According to r2SCAN, GeSi9 in Cm, #8 has a lattice constant a of 12.80 Å, a lattice constant b of 3.862 Å and a lattice constant c of 9.455 Å.